Simulation summary

Task: estimate the transition-state theory on r2SCAN+rVV10 result for H2O adsorbed on a full inhibitor layer of ethanol (bound by EtOH + OH* → C2H5O* + H2O; 5.7 per nm²) on wurtzite-structure (B4) CoO(0001) with 5.7 bridging OH per nm², standing in for the native oxide of cobalt (1.40 nm² supercell, gas pressure 10 Pa) (remark: this method missed its lab check on layers' densities and losses; includes a rearrangement of the surface; the reference surface relaxed to a lower form).
Answer: log₁₀ of the equilibrium fractional surface coverage of the undissociated molecule at 250 °C, reactions excluded -5.5

Q: What does transition-state theory on r2SCAN+rVV10 give for tris(dimethylamino)silane adsorbed on a full inhibitor layer of aniline (bound by aniline → C6H6N* + ½ H2; 5.4 per nm²) on clean (111) surface of copper (1.48 nm² supercell, gas pressure 10 Pa) (remark: not checked against measurements; with estimated vibrations)?
A: The log₁₀ of the equilibrium fractional surface coverage of the undissociated molecule at 250 °C, reactions excluded is -10.9.

Task: estimate the transition-state theory on ωB97M-V//r2SCAN+rVV10 result for trimethylindium adsorbed on a full inhibitor layer of aniline (bound by aniline + OH* → C6H6N* + H2O; 4.5 per nm²), less one molecule per cell, on amorphous Al2O3 with 7.2 OH per nm² (1.11 nm² cell, gas at 10 Pa) (remark: not checked against measurements; one patch of a glass that a learned potential made; the slab has a lower form; with estimated vibrations).
Answer: log₁₀ of the equilibrium fractional surface coverage of the undissociated molecule at 250 °C, reactions excluded -4.7

Q: What does transition-state theory on optB88-vdW//r2SCAN+rVV10 give for pentakis(dimethylamido)tantalum adsorbed on a full inhibitor layer of acetic acid (bound by AcOH → C2H3O2* + ½ H2; 5.2 per nm²), less one molecule per cell, on clean c-TaN(100), distorted (1.54 nm² supercell, gas pressure 10 Pa) (remark: not checked against measurements; its electronic state is in doubt; the ideal slab's distortion is peculiar to this cell; with estimated vibrations)?
A: The log₁₀ of the equilibrium fractional surface coverage of the undissociated molecule at 250 °C, reactions excluded is -3.6.

Task: estimate the transition-state theory on r2SCAN+rVV10 result for bis(tert-butylimido)bis(dimethylamido)molybdenum adsorbed on a full inhibitor layer of aniline (bound by aniline → C6H6N* + ½ H2; 2.7 per nm²), less one molecule per cell, on clean (110) surface of tungsten (1.48 nm² supercell, gas pressure 10 Pa) (remark: not checked against measurements; with estimated vibrations).
Answer: log₁₀ of the equilibrium fractional surface coverage of the undissociated molecule at 250 °C, reactions excluded -4.7

Q: What does transition-state theory on optB88-vdW//r2SCAN+rVV10 give for bis(ethylcyclopentadienyl)ruthenium adsorbed on a full inhibitor layer of butanethiol (bound by BuSH → C4H9S* + H*; 2.5 per nm²) on bare TiC(100) (1.21 nm² cell, gas at 10 Pa) (remark: not checked against measurements; with estimated vibrations)?
A: The log₁₀ of the equilibrium fractional surface coverage of the undissociated molecule at 250 °C, reactions excluded is -2.8.

Q: What does transition-state theory on rev-vdW-DF2//r2SCAN+rVV10 give for bis(ethylcyclopentadienyl)ruthenium adsorbed on a full inhibitor layer of (diethylamino)trimethylsilane (bound by SiMe3(NEt2) → SiC7H18N* + ½ H2; 1.9 per nm²) on clean (0001) surface of ruthenium (1.57 nm² supercell, gas pressure 10 Pa) (remark: not checked against measurements; with estimated vibrations)?
A: The log₁₀ of the equilibrium fractional surface coverage of the undissociated molecule at 250 °C, reactions excluded is -9.9.

Q: What does transition-state theory on rev-vdW-DF2//r2SCAN+rVV10 give for tetrakis(ethylmethylamido)hafnium adsorbed on non-crystalline HfO2 with an areal fluorine density of 6.7 atoms nm⁻² (1.19 nm² supercell, gas pressure 10 Pa) (remark: not checked against measurements; crowded by its periodic images; one patch of a glass that a learned potential made; the slab has a lower form)?
A: The log₁₀ of the equilibrium fractional surface coverage of the undissociated molecule at 250 °C, reactions excluded is -0.2.

Task: estimate the transition-state theory on r2SCAN+rVV10 result for HfCl4 adsorbed on a full inhibitor layer of (dimethylamino)trimethylsilane (bound by SiMe3(NMe2) → SiC5H14N* + ½ H2; 2.0 per nm²) on clean (111) surface of rhodium (0.99 nm² supercell, gas pressure 10 Pa) (remark: not checked against measurements; it binds more strongly between the inhibitors; r2SCAN+rVV10's magnetism here may be an artefact; with estimated vibrations).
Answer: log₁₀ of the equilibrium fractional surface coverage of the undissociated molecule at 250 °C, reactions excluded -6.5

Task: estimate the transition-state theory on HSE06-D3(BJ)//r2SCAN+rVV10 result for bis(ethylcyclopentadienyl)ruthenium adsorbed on a full inhibitor layer of bis(dimethylamino)dimethylsilane (bound by SiMe2(NMe2)2 + H* → SiC4H12N* + C2H7N; 2.0 per nm²) on model native oxide of Mo: a-MoO3, 4.1 OH nm⁻² (1.46 nm² supercell, gas pressure 10 Pa) (remark: not checked against measurements; one patch of a glass that a learned potential made; with estimated vibrations).
Answer: log₁₀ of the equilibrium fractional surface coverage of the undissociated molecule at 250 °C, reactions excluded -7.4

Q: What does transition-state theory on rev-vdW-DF2//r2SCAN+rVV10 give for H2 adsorbed on Cu2O(100) with 5.6 bridging OH per nm² (a model of copper's native oxide), carrying the product of O-H* + Ru(EtCp)(NC4H4) → O-Ru(EtCp)* + pyrrole (1.43 nm² cell, gas at 10 Pa) (remark: not checked against measurements; the precursor's own reaction is doubtful)?
A: The log₁₀ of the equilibrium fractional surface coverage of the undissociated molecule at 250 °C, reactions excluded is -7.9.

Q: What does transition-state theory on rev-vdW-DF2//r2SCAN+rVV10 give for MoCl5 adsorbed on a full inhibitor layer of aniline (bound by aniline → aniline*; 1.3 per nm²) on bare Ir(111) (1.59 nm² cell, gas at 10 Pa) (remark: not checked against measurements; with estimated vibrations)?
A: The log₁₀ of the equilibrium fractional surface coverage of the undissociated molecule at 400 °C, reactions excluded is 0.0.